DFT results

C15 TiCo2 [Fd-3m], Mg substituting for Co, 1 in 16 by MACE-MPA-0 (machine-learned potential) → substitution energy 1.49 eV
Ba8Pd3Cu intermetallic [R-3m, no. 166], Li_{Pd}, 1 in 6 by BLYP (remark: doubtful: it includes the strain energy of another functional's geometry) → substitution energy 2.49 eV
Ni4CuIn intermetallic [F-43m, no. 216], Ag_{Ni}, 1 in 16 by GGA-PBEsol (remark: not the ground state; doubtful) → substitution energy 1.03 eV
YZnSn [P63/mmc], Pb substituting for Sn, 1 in 12 by PET-OMAD-S (machine-learned potential) → substitution energy 0.60 eV
Pd2Cu3 intermetallic [C2/m, no. 12], Au_{Pd}, 1 in 12 by r²SCAN → substitution energy 0.13 eV
YZr3Al8 intermetallic [P3m1, no. 156], Na_{Zr} (next to 12 Al, 3 Y and 1 Zr), 1 in 9 by r²SCAN → substitution energy 1.50 eV
yttrium aluminum nitride (YAlN2) [P-4m2, no. 115], Cd_{Al}, 1 in 8 by HSE (remark: doubtful: it includes the strain energy of another functional's geometry) → substitution energy 4.05 eV
cesium vanadium nitride (CsVN2) [Fd-3m, no. 227], Nb_{V}, 1 in 8 by r²SCAN → substitution energy -0.08 eV
WAl3 intermetallic [Pmm2, no. 25], Mo_{W}, 1 in 8 by r2SCAN+rVV10 (remark: doubtful: it includes the strain energy of another functional's geometry) → substitution energy -0.42 eV
BaAuCu [P-6m2], Ni substituting for Au, 1 in 8 by GGA-PBEsol (remark: doubtful) → substitution energy 1.47 eV
Pd2AuBi intermetallic [Fm-3m, no. 225], Pb_{Bi}, 1 in 8 by r2SCAN+SOC (remark: doubtful) → substitution energy -0.43 eV
vanadium nickel gallium carbide (V4NiGaC2) [P-6m2, no. 187], Al_{Ga}, 1 in 4 by PET-OMAD-S (machine-learned potential) → substitution energy 0.04 eV
WMo2Al [P42/mmc], Re substituting for W, 1 in 8 by r²SCAN → substitution energy -0.26 eV
TaNb2C3 [C2/m], O substituting for C (site 1 of 2), 1 in 18 by GGA-PBEsol (remark: doubtful) → substitution energy -2.69 eV
GaAl4P2As3 [Cm, no. 8], Zn_{Al} (site 3 of 4), 1 in 12 by GGA-PBEsol → substitution energy 1.28 eV
lithium gold oxide (Li5AuO4) [C2/m, no. 12], S_{O}, 1 in 16 by GGA-PBEsol → substitution energy 2.45 eV
Ca2Zn3GaGe4 [C222], Cd substituting for Zn (4-fold site), 1 in 9 by GGA-PBEsol (remark: doubtful: it relaxed to a cell whose proportions differ from the given one's by over 8%) → substitution energy 0.27 eV
Sc2AuAl3 intermetallic [R-3m, no. 166], In_{Au}, 1 in 8 by HSE → substitution energy 1.34 eV
rubidium calcium bromide (Rb2CaBr4) [C2/m, no. 12], Te_{Br} (next to 2 Ca), 1 in 20 by HSE → substitution energy 2.85 eV
C40 tantalum disilicide, La_{Ta}, 1 in 18 by HSE (remark: doubtful: it includes the strain energy of another functional's geometry) → substitution energy 4.05 eV
Ti2MnFePt2Ga2 [P-4m2, no. 115], vanadium incorporated on the Mn sublattice, 1 in 4 by r²SCAN (remark: doubtful) → substitution energy -0.43 eV
YNiAu intermetallic [P21/c, no. 14], In_{Au}, 1 in 8 by r2SCAN+SOC (remark: doubtful: it includes the strain energy of another functional's geometry) → substitution energy 0.44 eV
La5AgPb3 intermetallic [P63/mcm, no. 193], Ba_{La} (14-fold site), 1 in 20 by GGA-PBEsol → substitution energy 0.35 eV
MgCu4Bi intermetallic [F-43m, no. 216], Pt_{Cu}, 1 in 16 by HSE → substitution energy -1.10 eV
niobium gallium carbide (Nb3GaC) [Cmcm, no. 63], Ti_{Nb} (14-fold site), 1 in 18 by r2SCAN+rVV10+SOC (remark: doubtful: it includes the strain energy of another functional's geometry) → substitution energy -0.34 eV
Zr2AuGe2 [P4/mbm], Ti substituting for Zr, 1 in 12 by OFR2 (remark: doubtful: it includes the strain energy of another functional's geometry) → substitution energy 0.67 eV
Hg7ZnTe8 [Amm2], Al substituting for Hg (site 2 of 4), 1 in 14 by r2SCAN+SOC (remark: doubtful: it includes the strain energy of another functional's geometry) → substitution energy -0.03 eV
zeta-Cu10Sn3 [P63/m, no. 176], Pb_{Sn}, 1 in 6 by PET-MAD-S 1.6 (machine-learned potential) → substitution energy 0.68 eV
wurtzite ZnO [P63mc], Se substituting for Zn, 1 in 18 by r²SCAN → substitution energy 5.08 eV
lanthanum nickel oxide (LaNi2O4) [C2/c, no. 15], Zr_{La}, 1 in 4 by HSE (remark: doubtful: it includes the strain energy of another functional's geometry) → substitution energy -1.40 eV
silver indium ditelluride (AgInTe2) [I-42d, no. 122], Bi_{In}, 1 in 10 by r2SCAN+rVV10 → substitution energy 1.31 eV
In5Al2P7 [P1], Ge substituting for In (site 2 of 5), 1 in 10 by DFT-LDA (remark: doubtful: it includes the strain energy of another functional's geometry) → substitution energy 1.15 eV